* ScAl₅N₆ (space group #156): GGA-PBEsol single-crystal elastic constant C13 114.5 GPa, single-crystal elastic constant C33 314.1 GPa, single-crystal elastic constant C44 65.88 GPa, νH 0.299, isotropic aggregate VP 9.610 km/s, speed of sound (shear waves, polycrystal) 5.145 km/s
* Li2MgZnN2 (space group R3m): GGA-PBEsol single-crystal elastic constant C13 64.45 GPa, single-crystal elastic constant C33 204.0 GPa, single-crystal elastic constant C44 103.5 GPa, νH 0.192, isotropic aggregate VP 7.862 km/s, speed of sound (shear waves, polycrystal) 4.852 km/s
* BaPbSe₂ (space group #166): GGA-PBEsol single-crystal elastic constant C13 37.74 GPa, single-crystal elastic constant C33 67.45 GPa, single-crystal elastic constant C44 37.93 GPa, νH 0.280, isotropic aggregate VP 3.456 km/s, speed of sound (shear waves, polycrystal) 1.909 km/s
* PbHgSSe (space group #156): GGA-PBEsol single-crystal elastic constant C13 37.19 GPa, single-crystal elastic constant C33 75.21 GPa, single-crystal elastic constant C44 12.25 GPa, νH 0.361, isotropic aggregate VP 2.976 km/s, speed of sound (shear waves, polycrystal) 1.387 km/s
* Cs₃RbSe₂ (space group #115): GGA-PBEsol single-crystal elastic constant C13 9.20 GPa, single-crystal elastic constant C33 23.67 GPa, single-crystal elastic constant C44 4.70 GPa, νH 0.324, isotropic aggregate VP 2.374 km/s, speed of sound (shear waves, polycrystal) 1.210 km/s
* Ni₈LiCu₃ (space group #164): GGA-PBEsol single-crystal elastic constant C13 98.44 GPa, single-crystal elastic constant C33 344.7 GPa, single-crystal elastic constant C44 64.98 GPa, Γ-point frequency of the computational cell's topmost phonon branch 474.6 1/cm, largest atomic spin magnetic moment 0.436 Bohr magnetons, excess enthalpy over a mechanical mixture of P3̄m1 Ni₂Cu and P3̄m1 Ni₂Li -16.05 meV per atom
* Ti₂N₂S (space group #139): HSE single-crystal elastic constant C13 110.1 GPa, single-crystal elastic constant C33 245.1 GPa, single-crystal elastic constant C44 19.29 GPa, νH 0.372, isotropic aggregate VP 8.184 km/s, speed of sound (shear waves, polycrystal) 3.692 km/s
* Sc2MnAuC (space group P4/mmm): HSE (remark: not the ground state) single-crystal elastic constant C13 58.29 GPa, single-crystal elastic constant C33 223.1 GPa, single-crystal elastic constant C44 68.30 GPa, largest atomic spin magnetic moment 3.663 Bohr magnetons, νH 0.227, isotropic aggregate VP 5.504 km/s
* HfCdGa₂ (space group #123): HSE single-crystal elastic constant C13 63.14 GPa, single-crystal elastic constant C33 187.4 GPa, single-crystal elastic constant C44 43.09 GPa, νH 0.281, isotropic aggregate VP 4.145 km/s, speed of sound (shear waves, polycrystal) 2.287 km/s
* Sc2PbSnO6 (space group R3): GGA-PBEsol single-crystal elastic constant C13 94.00 GPa, single-crystal elastic constant C33 195.8 GPa, single-crystal elastic constant C44 55.30 GPa, νH 0.322, isotropic aggregate VP 5.855 km/s, speed of sound (shear waves, polycrystal) 3.003 km/s
* Na₂TlPBr₆ (space group #148): GGA-PBEsol single-crystal elastic constant C13 8.12 GPa, single-crystal elastic constant C33 16.62 GPa, single-crystal elastic constant C44 7.54 GPa, νH 0.271, isotropic aggregate VP 2.445 km/s, speed of sound (shear waves, polycrystal) 1.371 km/s
* TaCu₂ (space group #139): GGA-PBEsol single-crystal elastic constant C13 167.6 GPa, single-crystal elastic constant C33 204.2 GPa, single-crystal elastic constant C44 116.1 GPa, Drude plasma energy ħω_p averaged over directions 7.292 eV, Drude ħω_p (ab-plane component) 7.826 eV, ħω_p,c 6.085 eV
* NaRhS₂ (space group #164): GGA-PBEsol single-crystal elastic constant C13 41.42 GPa, single-crystal elastic constant C33 96.57 GPa, single-crystal elastic constant C44 28.19 GPa, νH 0.283, isotropic aggregate VP 5.232 km/s, speed of sound (shear waves, polycrystal) 2.877 km/s
* NaLaBi₂O₆ (space group #146): GGA-PBEsol single-crystal elastic constant C13 66.50 GPa, single-crystal elastic constant C33 100.3 GPa, single-crystal elastic constant C44 43.81 GPa, νH 0.314, isotropic aggregate VP 4.505 km/s, speed of sound (shear waves, polycrystal) 2.346 km/s
* Na3AuI2 (space group I4/mmm): LDA single-crystal elastic constant C13 7.99 GPa, single-crystal elastic constant C33 48.37 GPa, single-crystal elastic constant C44 5.17 GPa, νH 0.307, isotropic aggregate VP 2.625 km/s, speed of sound (shear waves, polycrystal) 1.385 km/s
* CaCuB (space group #187): N12 (remark: doubtful: it relaxed to a cell whose proportions differ from the given one's by over 8%) single-crystal elastic constant C13 69.46 GPa, single-crystal elastic constant C33 69.48 GPa, single-crystal elastic constant C44 45.52 GPa, Drude plasma energy ħω_p averaged over directions 6.660 eV, Drude ħω_p (ab-plane component) 7.153 eV, ħω_p,c 5.543 eV
* LuMgTi₄Co₆ (space group #139): GGA-PBEsol single-crystal elastic constant C13 120.5 GPa, single-crystal elastic constant C33 211.6 GPa, single-crystal elastic constant C44 60.43 GPa, largest atomic spin magnetic moment 0.111 Bohr magnetons, νH 0.336, isotropic aggregate VP 5.397 km/s
* KRhSe₂ (space group #164): GGA-PBEsol single-crystal elastic constant C13 33.67 GPa, single-crystal elastic constant C33 84.94 GPa, single-crystal elastic constant C44 27.17 GPa, νH 0.276, isotropic aggregate VP 4.253 km/s, speed of sound (shear waves, polycrystal) 2.367 km/s
* CaPbSeO6 (space group P312): LDA single-crystal elastic constant C13 56.83 GPa, single-crystal elastic constant C33 118.0 GPa, single-crystal elastic constant C44 46.94 GPa, νH 0.292, isotropic aggregate VP 5.374 km/s, speed of sound (shear waves, polycrystal) 2.914 km/s
* InY₂Ag (space group #123): GGA-PBEsol single-crystal elastic constant C13 59.89 GPa, single-crystal elastic constant C33 99.27 GPa, single-crystal elastic constant C44 44.29 GPa, νH 0.303, isotropic aggregate VP 4.049 km/s, speed of sound (shear waves, polycrystal) 2.153 km/s
* K₂AgCuTe₂ (space group #187): GGA-PBEsol single-crystal elastic constant C13 11.25 GPa, single-crystal elastic constant C33 28.83 GPa, single-crystal elastic constant C44 12.49 GPa, νH 0.255, isotropic aggregate VP 3.357 km/s, speed of sound (shear waves, polycrystal) 1.924 km/s
* Ba₂ScO₃F (space group #129): GGA-PBEsol single-crystal elastic constant C13 61.29 GPa, single-crystal elastic constant C33 135.9 GPa, single-crystal elastic constant C44 33.37 GPa, νH 0.299, isotropic aggregate VP 5.173 km/s, speed of sound (shear waves, polycrystal) 2.770 km/s
* CaAg2S2 (space group P-3m1): GGA-PBEsol single-crystal elastic constant C13 49.52 GPa, single-crystal elastic constant C33 103.9 GPa, single-crystal elastic constant C44 33.15 GPa, νH 0.313, isotropic aggregate VP 4.560 km/s, speed of sound (shear waves, polycrystal) 2.380 km/s
* AgCuAl₂Te₄ (space group #121): r²SCAN single-crystal elastic constant C13 42.48 GPa, single-crystal elastic constant C33 70.60 GPa, single-crystal elastic constant C44 28.08 GPa, νH 0.321, isotropic aggregate VP 3.922 km/s, speed of sound (shear waves, polycrystal) 2.015 km/s
* TiPtAl₂ (space group #123): GGA-PBEsol single-crystal elastic constant C13 134.8 GPa, single-crystal elastic constant C33 179.3 GPa, single-crystal elastic constant C44 111.6 GPa, ħω_p,c 4.014 eV, direction-averaged resistivity scaling figure of merit (ρ0λ) 21.17 10⁻¹⁶ Ω m², basal-plane ρλ 23.05 10⁻¹⁶ Ω m²
* BaInGeH (space group #156): GGA-PBEsol single-crystal elastic constant C13 22.76 GPa, single-crystal elastic constant C33 49.49 GPa, single-crystal elastic constant C44 36.53 GPa, νH 0.198, isotropic aggregate VP 3.831 km/s, speed of sound (shear waves, polycrystal) 2.352 km/s
* Al₂AsP (space group #160): GGA-PBEsol single-crystal elastic constant C13 42.17 GPa, single-crystal elastic constant C33 153.3 GPa, single-crystal elastic constant C44 37.36 GPa, νH 0.272, Vickers hardness (empirical model) 6.422 GPa, isotropic aggregate VP 6.654 km/s
* TaPd (space group #123): HSE single-crystal elastic constant C13 150.5 GPa, single-crystal elastic constant C33 366.0 GPa, single-crystal elastic constant C44 120.7 GPa, νH 0.344, isotropic aggregate VP 4.676 km/s, speed of sound (shear waves, polycrystal) 2.283 km/s
* BeCdSn₂P₄ (space group #82): GGA-PBEsol single-crystal elastic constant C13 54.09 GPa, single-crystal elastic constant C33 110.1 GPa, single-crystal elastic constant C44 50.22 GPa, νH 0.271, isotropic aggregate VP 5.211 km/s, speed of sound (shear waves, polycrystal) 2.920 km/s
* PbCdSSe (space group R3m): GGA-PBEsol single-crystal elastic constant C13 51.95 GPa, single-crystal elastic constant C33 93.05 GPa, single-crystal elastic constant C44 30.70 GPa, νH 0.329, isotropic aggregate VP 3.666 km/s, speed of sound (shear waves, polycrystal) 1.851 km/s
* BaLi₄As₂ (space group #166): GGA-PBEsol single-crystal elastic constant C13 11.91 GPa, single-crystal elastic constant C33 85.77 GPa, single-crystal elastic constant C44 23.69 GPa, νH 0.185, isotropic aggregate VP 4.559 km/s, speed of sound (shear waves, polycrystal) 2.835 km/s
* CsRbBr₂F₂ (space group #107): optPBE-vdW single-crystal elastic constant C13 12.02 GPa, single-crystal elastic constant C33 50.48 GPa, single-crystal elastic constant C44 3.34 GPa, νH 0.342, isotropic aggregate VP 2.766 km/s, speed of sound (shear waves, polycrystal) 1.357 km/s